{"formula": "KTaCl6", "sg": "F-43m", "xc": "HSE", "theoretical least direct gap [eV]": 3.89}